| crystal | symmetry | system | theory | remark | result |
|---|---|---|---|---|---|
| amorphous indium gallium zinc oxide with an atomic ratio of In:Ga:Zn = 2:3:1 | - | In atom (bonded to 6 O; to 5 O without the defect; 2.84 Å from the defect) at an O vacancy (charge +2; the missing O was bonded to 4 In; nearest metals In at 2.2 Å, In at 2.4 Å, In at 2.6 Å, Ga at 2.7 Å and In at 2.8 Å) | LAK on r2SCAN geometries | such values missed their lab check, which had only other elements; a learned potential made the glass | ¹¹⁵In quadrupolar coupling constant C_Q 360 MHz |
| NH2 on Me-amd-precovered Ru(10-15) (2.4 Me-amd/nm²) | - | 1.69 nm² cell, Me-amd: N,N'-dimethylacetamidinate | optB88-vdW//rev-vdW-DF2 | the same calculation in rev-vdW-DF2 missed its lab check on clean surfaces | E_f (vs. NH3(g), H2(g)) -0.79 eV |
| adsorbate-free GaN(10-10) with one Si incorporated in the top layer at the closest like site not bonded to the reaction center | - | reaction NH3(g) → NH2* + H* (dissociative adsorption; NH2 goes to the Ga atom and H to the N atom) at two bonded surface atoms (bare Ga and bare N), surface cell area 1.32 nm² | RPBE//r2SCAN+rVV10 | not checked against measurements; the adsorbed state is at another site | E_ads of the unreacted molecule (negative = bound) -1.33 eV |
| hydroxylated monoclinic HfO2(-111), with 2.3 terminal OH, 2.3 bridging OH and 2.3 H2O per nm² | - | surface O atom (bonded to H and Hf, and to Mg of the adsorbate; level with the adsorbate-free surface's top heavy atom) beside the adsorbed product of the step O-H* + MgCp2 → O-Mg(C5H5)* + CpH, coverage 0.76 per nm² | r2SCAN+rVV10 | the product may have lower forms | internuclear distance of the oxygen-hydrogen bond 0.96 Å; internuclear distance of the oxygen-hafnium bond 2.11 Å; interatomic distance of the O-Mg bond (substrate to adsorbate) 1.94 Å |
| ligand-exchange pathway from GeH3Cl + SiH4 to GeH4 + SiH3Cl in the gas phase | - | - | CCSD(T)//ωB97X-D3(BJ) | not checked against measurements | Δ_rH(298 K) -22.0 kJ/mol |
| AsGaIn≡As• defect near the interface of Al2O3 on As-ended In0.5Ga0.5As(001) | - | 1.4 Å into the In0.5Ga0.5As from interface 2, the lower As-terminated (001) face of In0.5Ga0.5As against Al2O3, total charge 0, reaction: among the atoms of As-H + HF, a step that breaks As-H, As-H and Al-F and forms As-F and H-H | HISS | one path at one site in one model; a more direct path may be much lower; an end point may not be fully relaxed; more than one step, with one saddle converged; not checked against measurements | activation energy of the forward reaction 2.59 eV |
| vanadium disilicide (VSi2) | P6222, hexagonal | suspended 0.61 nm diameter [0001]-oriented nanowire, periodic V5Si10 cell of 15 atoms, current parallel to the wire, at 300 K | r2SCAN | not checked against measurements; partly reconstructed from the ideal cut; magnetic here, unlike the bulk, perhaps spuriously; functionals differ widely on its moments; its moments gain little, and may vanish with more k-points | ballistic conductance G with a rigid -0.2 eV shift of the Fermi level 1.28 G₀; ballistic conductance G with a rigid -0.1 eV shift of the Fermi level 1.80 G₀; ballistic conductance G with a rigid +0.1 eV shift of the Fermi level 1.65 G₀; ballistic conductance G with a rigid +0.2 eV shift of the Fermi level 1.73 G₀ |
| Ni substituting for Ir at the Σ5 (310)[001] symmetric tilt grain boundary in CsCl-type IrAl | - | one solute atom per 0.85 nm² | RPBE | not checked against measurements | Rice-Wang change in work of separation per solute atom, solute left in its as-cleaved position (negative if embrittling) -0.02 eV |
| hexagonal lanthanum sesquioxide | P-3m1, trigonal | Sn at the La position, charge -2, spin 1/2, about C1 symmetry, nucleus: O with 5 La at 2.40 to 2.83 Å, 3.41 Å from the atom with the most spin | PBEsol on HSE06 geometries | this charge is never the stable one | ¹⁷O hyperfine coupling (A_xx + A_yy + A_zz)/3 -6.38 MHz; ¹⁷O anisotropic HFCC A_aniso (A∥ = A_iso + 2A_aniso) -2.15 MHz; eQV_zz/h at the ¹⁷O nucleus 1.24 MHz; spin-up minus spin-down electron count in the atom's Voronoi cell 0.021 electrons |
| Si(110) slab with H atoms on the remaining surface sites | - | band of the wag of BH2 bonded to two Ge (one mode per cell) at the reacting site after the step B2H6(g) → BH3* + BH3(g) (at two bonded surface atoms (bare Ge and bare Ge)), 1.3 nm² supercell | r2SCAN+rVV10 | not checked against measurements; the product may have lower forms | IR intensity per cell with the field normal to the surface 1.4 km/mol |
| zinc blende ZnTe | - | P at the Te position paired with Cl at the Te position, charge state 0, Cs symmetry | PBEsol at r2SCAN's lattice | - | average P–Zn bond length (4 bonds of the defect P, 64-site supercell, single k-point) 2.322 Å; average Cl–Zn bond length (3 bonds of the defect Cl, 64-site supercell, single k-point) 2.583 Å |
| cleavage of the Ga–O bond of [Ga(OH)3-OSi(OH)3]⁻ (a cluster model for gallium silicate) by OH⁻ in water | - | 3 extra explicit H2O, [etchant] = 1 M, hydrolysis pathway | ωB97M-V/C-PCM//B3LYP-D4 | this method missed its lab check; the change with temperature is unreliable; continuum solvation is poor at so high a charge; the metal has fewer neighbors than in many solids, so may react far more easily than its film; the metal may hold too few waters; ωB97M-V's barriers on metals are below measured ones; forms with a further bridge, which can be much lower, were left out | log10 of the per-bond transition state theory rate in s⁻¹ at 80 °C in 1 M etchant 7.2 |